Compound	Space group	Functional	States at the Fermi level [per eV per atom]
FeCo2Al3	P4/mmm, #123	DFT (r2SCAN)	0.22
La2Zn	I4/mmm, #139	DFT (r2SCAN)	0.70
Ni2PtSe6	C2/m, #12	r2SCAN+rVV10	0.43
MoPd12Zn3	P4/mmm, #123	DFT (r2SCAN)	0.73
Sc4Pt7Ga6	Im-3m, #229	DFT (r2SCAN)	0.28
Sr3Ca2Al5Sn	P-6m2, #187	DFT (r2SCAN)	0.37
PdIn6Ge2	P-62m, #189	DFT (r2SCAN)	0.42
CeNi2Al3	P6/mmm, #191	DFT (r2SCAN)	0.66
Zr2FeIr	Fm-3m, #225	DFT (r2SCAN)	0.44
Sc3Pt3Al8	C2/m, #12	DFT (r2SCAN)	0.34
Sc4Ir3Al16	P4/mmm	DFT (r2SCAN)	0.21
Ag2SbTeSe2	Cmc21, #36	r2SCAN+rVV10	0.45
Y2NiPtSi4	Amm2, #38	DFT (r2SCAN)	0.34
BaRuGe2	P21/m, #11	DFT (r2SCAN)	0.51
SrAg6Zn2	P4/mmm, #123	DFT (r2SCAN)	0.34
Sc2SnP	R-3m	DFT (r2SCAN)	0.36
Li3PaHf2Se6	C2/m, #12	DFT (r2SCAN)	0.29
Sc2Mn3Ge	Ama2	DFT (r2SCAN)	0.64
MoPd6In	P4/mmm, #123	DFT (r2SCAN)	0.43
Mg2Pd	Fd-3m	DFT (r2SCAN)	0.36
BaV7O9	P4/mmm, #123	r2SCAN+U	0.13
Zr3NiAl2C	Fd-3m	DFT (r2SCAN)	0.46
Y2Nb3Ge4	P21/c, #14	DFT (r2SCAN)	0.47
Sc2ZrRh4Zn	R-3m, #166	DFT (r2SCAN)	0.26